Calculated properties

Formula & Case & Method & Remark & Result \\
\hline
an isolated pair of neutral C and Pb atoms & lowest electronic state found, classical scattering by the repulsive part of the potential, by centre-of-mass energy & scalar-relativistic Hartree-Fock & not checked against measurements & momentum-transfer cross section (at 100 eV) 3.05 Å²; momentum-transfer cross section (at 300 eV) 1.77 Å²; momentum-transfer cross section (at 1000 eV) 0.885 Å²; momentum-transfer cross section (at 3000 eV) 0.409 Å² \\
isolated neutral O–F atom pair & classical trajectories on the repulsive branch of the lowest potential curve found, at the stated c.m. energy & scalar-relativistic LDA & not checked against measurements; the basis may hold a barely bound electron too tightly & momentum-transfer cross section (at 100 eV) 1.30 Å²; momentum-transfer cross section (at 300 eV) 0.743 Å²; momentum-transfer cross section (at 1000 eV) 0.322 Å²; momentum-transfer cross section (at 3000 eV) 0.113 Å² \\
isolated neutral Cr–Os atom pair & classical trajectories on the repulsive branch of the lowest potential curve found, at the stated c.m. energy & scalar-relativistic MP2 & not checked against measurements; less sure, as one determinant describes the pair poorly; far from CCSD(T), as second order isn't enough & momentum-transfer cross section (at 100 eV) 3.83 Å²; momentum-transfer cross section (at 300 eV) 2.59 Å²; momentum-transfer cross section (at 1000 eV) 1.53 Å²; momentum-transfer cross section (at 3000 eV) 0.843 Å² \\
isolated neutral Cu–Mo atom pair & classical trajectories on the repulsive branch of the lowest potential curve found, at the stated c.m. energy & scalar-relativistic MP2 & not checked against measurements; less sure, as one determinant describes the pair poorly & momentum-transfer cross section (at 100 eV) 3.90 Å²; momentum-transfer cross section (at 300 eV) 2.46 Å²; momentum-transfer cross section (at 1000 eV) 1.39 Å²; momentum-transfer cross section (at 3000 eV) 0.750 Å² \\
isolated neutral K–Te atom pair & classical trajectories on the repulsive branch of the lowest potential curve found, at the stated c.m. energy & scalar-relativistic r2SCAN & not checked against measurements & momentum-transfer cross section (at 100 eV) 4.91 Å²; momentum-transfer cross section (at 300 eV) 2.89 Å²; momentum-transfer cross section (at 1000 eV) 1.44 Å²; momentum-transfer cross section (at 3000 eV) 0.706 Å² \\
isolated neutral C–P atom pair & classical trajectories on the repulsive branch of the lowest potential curve found, at the stated c.m. energy & scalar-relativistic LDA & not checked against measurements & momentum-transfer cross section (at 100 eV) 1.89 Å²; momentum-transfer cross section (at 300 eV) 0.940 Å²; momentum-transfer cross section (at 1000 eV) 0.389 Å²; momentum-transfer cross section (at 3000 eV) 0.144 Å² \\
isolated neutral Al–Ba atom pair & classical trajectories on the repulsive branch of the lowest potential curve found, at the stated c.m. energy & scalar-relativistic CCSD(T) & not checked against measurements & momentum-transfer cross section (at 100 eV) 4.63 Å²; momentum-transfer cross section (at 300 eV) 2.54 Å²; momentum-transfer cross section (at 1000 eV) 1.25 Å² \\
an isolated pair of neutral Si and Hg atoms & lowest electronic state found, classical scattering by the repulsive part of the potential, by centre-of-mass energy & scalar-relativistic LDA & not checked against measurements & momentum-transfer cross section (at 100 eV) 4.07 Å²; momentum-transfer cross section (at 300 eV) 2.55 Å²; momentum-transfer cross section (at 1000 eV) 1.34 Å²; momentum-transfer cross section (at 3000 eV) 0.677 Å² \\